Computed values

| crystal | system | method | remark | result |
|---|---|---|---|---|
| CH3CH(ads) → CH3(ads) + CH(ads) on Ir(100) | - | harmonic transition-state theory on r2SCAN+rVV10//rev-vdW-DF2 | the same calculation in rev-vdW-DF2 missed its lab check on barriers | log10(k1/s⁻¹), forward step, T = 200 °C 1.1; log10(k1/s⁻¹), forward step, T = 300 °C 3.2; log10(k1/s⁻¹), forward step, T = 400 °C 4.6; log10(k_rev/s⁻¹) at 300 °C, per site at unit coverages -3.6 |
| the reaction RuOF4* → RuOF3* + F* on Ru(0001) precovered with 23.6 B per nm² | 1.02 nm² cell | harmonic transition-state theory on RPBE//rev-vdW-DF2 | it may split as it lands; the layer has a lower arrangement that the search missed; the search may have missed a lower arrangement of the layer; may be too fast, as any rise to the separated fragments isn't counted | log10(k1/s⁻¹), forward step, T = 200 °C 8.2; log10(k1/s⁻¹), forward step, T = 300 °C 8.9; log10(k1/s⁻¹), forward step, T = 400 °C 9.4 |
| reaction AlH3(N(CH3)3)* → AlH2(N(CH3)3)* + H* on Mo(110) precovered with 5.3 I per nm² | surface cell area 1.12 nm² | harmonic transition-state theory on optB88-vdW//rev-vdW-DF2 | the same calculation in rev-vdW-DF2 missed its lab check on clean surfaces' barriers; it may split as it lands; may be too fast, as any rise to the separated fragments isn't counted | log10(k1/s⁻¹), forward step, T = 200 °C 10.8; log10(k1/s⁻¹), forward step, T = 300 °C 11.3; log10(k1/s⁻¹), forward step, T = 400 °C 11.6 |
| NH3* + Cl* → NH2* + HCl* on Rh(211) predosed to 5.6 Cl per nm² | surface cell area 1.07 nm² | harmonic transition-state theory on rev-vdW-DF2 | this method missed its lab check on clean surfaces' barriers; the layer rearranges into a higher form than its reference, and a lower one may exist | log10 of the forward rate coefficient in s⁻¹ per surface site at 200 °C, for unit coverages of the reactants -3.1; log10 of the forward rate coefficient in s⁻¹ per surface site at 300 °C, for unit coverages of the reactants -0.3; log10 of the forward rate coefficient in s⁻¹ per surface site at 400 °C, for unit coverages of the reactants 1.6; log10(k_rev/s⁻¹) at 300 °C, per site at unit coverages 9.0 |